DFT results

[MACE-MPA-0 (machine-learned potential)] TiGe3As4O2 (P1): incompressibility = 23 GPa